a 3-layer stack of GaSe in AbbA BaaB AbbA stacking (sites lettered from the bottom, anions in capitals) was studied in optB86b-vdW (remark: not checked against measurements), where its valence band maximum relative to the vacuum above equals -5.497 eV and its conduction band minimum relative to the vacuum above equals -4.246 eV.
Within HSE06 on r2SCAN+rVV10 geometries, a 5-layer stack of MoS2 in AbA BcB CaC AcA CaC stacking (anion positions in capital letters, lowest atomic plane first) (remark: not checked against measurements) is found to have a valence band maximum relative to the vacuum above (at Γ) of -5.779 eV, a share of the valence band maximum on layer 1 from the bottom of 3 %, a share of the valence band maximum on layer 2 from the bottom of 21 %, a share of the valence band maximum on layer 3 from the bottom of 40 %, a share of the valence band maximum on layer 4 from the bottom of 29 % and a share of the valence band maximum on layer 5 from the bottom of 6 %.
a stack of MoSe2, WSe2 and WSe2 (bottom to top) in AbA BaB CbC stacking (site order bottom to top, uppercase = anion, coherently strained layers) was studied in optB86b-vdW (remark: not checked against measurements), where its valence band maximum relative to the vacuum above equals -5.076 eV and its conduction band minimum relative to the vacuum above equals -3.982 eV.
Within rev-vdW-DF2, a 5-layer stack of WS2 in AbA CaC BcB CbC BaB stacking (sites lettered from the bottom, anions in capitals) (remark: not checked against measurements) is found to have a valence band maximum relative to the vacuum above of -5.388 eV and a conduction band minimum relative to the vacuum above of -4.329 eV.
an antiparallel bilayer of BN in Ab Ba stacking (anion positions in capital letters, lowest atomic plane first) was studied in LDA (remark: not checked against measurements), where its valence band maximum relative to the vacuum above equals -6.114 eV and its conduction band minimum relative to the vacuum above equals -1.812 eV.
Within HSE06 on r2SCAN+rVV10 geometries, a 5-layer stack of WSe2 in AbA BcB CaC AbA CaC stacking (anion positions in capital letters, lowest atomic plane first) (remark: not checked against measurements) is found to have a valence band maximum relative to the vacuum above (at Γ) of -5.235 eV, a share of the valence band maximum on layer 1 from the bottom of 2 %, a share of the valence band maximum on layer 2 from the bottom of 13 %, a share of the valence band maximum on layer 3 from the bottom of 36 %, a share of the valence band maximum on layer 4 from the bottom of 40 % and a share of the valence band maximum on layer 5 from the bottom of 10 %.
Within r2SCAN+rVV10, an antiparallel PtS2 homobilayer with the stacking sequence AbC AcB (compressive normal stress of 1 GPa across the layers, letters run bottom to top, capital letters denote anions) (remark: not checked against measurements) is found to have a valence band maximum relative to the vacuum above (at 0.25 of the way from Γ to K) of -6.015 eV, a share of the valence band maximum on layer 1 from the bottom of 55 %, a share of the valence band maximum on layer 2 from the bottom of 45 %, a conduction band minimum relative to the vacuum above (at 0.50 of the way from Γ to M) of -4.746 eV, a share of the conduction band minimum on layer 1 from the bottom of 41 % and a share of the conduction band minimum on layer 2 from the bottom of 59 %.
a bilayer of α-In2Se3 (fourfold side down) on α-In2Se3 (fourfold side up) in AcBbA BcCaB stacking (at +4% biaxial strain, sites lettered from the bottom, anions in capitals) was studied in optB86b-vdW (remark: not checked against measurements), where its valence band maximum relative to the vacuum above equals -6.597 eV and its conduction band minimum relative to the vacuum above equals -6.206 eV.
parallel-stacked bilayer H-MoTe2 (AbA BcB) (compressive normal stress of 8 GPa across the layers, letters run bottom to top, capital letters denote anions) was studied in LDA (remark: not checked against measurements), where its valence band maximum relative to the vacuum above equals -4.367 eV and its conduction band minimum relative to the vacuum above equals -4.174 eV.
a stack of α-In2Se3-type In2S3 (fourfold side down), α-In2Se3-type In2S3 (fourfold side down) and α-In2Se3-type In2S3 (fourfold side up) (bottom to top) in AbBcA BaAcB AcBbA stacking (anion positions in capital letters, lowest atomic plane first) was studied in LDA (remark: not checked against measurements; rough, as the gap is nearly or fully closed), where its valence band maximum relative to the vacuum above equals -5.379 eV and its conduction band minimum relative to the vacuum above equals -5.578 eV.
a 4-layer stack of InSe in AbbA BccB CbbC AccA stacking (anion positions in capital letters, lowest atomic plane first) was studied in HSE06 on r2SCAN+rVV10 geometries (remark: not checked against measurements), where its valence band maximum relative to the vacuum above (at 0.11 of the way from Γ to K) equals -5.943 eV, its share of the valence band maximum on layer 1 from the bottom equals 15 %, its share of the valence band maximum on layer 2 from the bottom equals 35 %, its share of the valence band maximum on layer 3 from the bottom equals 35 %, its share of the valence band maximum on layer 4 from the bottom equals 15 % and its conduction band minimum relative to the vacuum above (at Γ) equals -4.425 eV.
Within LDA, R-type (parallel) bilayer GaS with the stacking sequence AbbA BccB (anion positions in capital letters, lowest atomic plane first) (remark: not checked against measurements) is found to have a valence band maximum relative to the vacuum above of -6.076 eV and a conduction band minimum relative to the vacuum above of -4.118 eV.